{"compound": "tetragonal BaCa₂Mg", "space_group": "P4/mmm", "system": "(110) surface plane, 11.1 Å film", "method": "MS-PBEl", "remark": "doubtful: it includes the strain energy of another functional's geometry", "surface energy [J m-2]": 0.39}
{"compound": "TiNbAl6", "space_group": "C2/m", "system": "(010) surface, 7.6 Å film", "method": "DFT (PBEsol)", "surface energy [J m-2]": 2.09}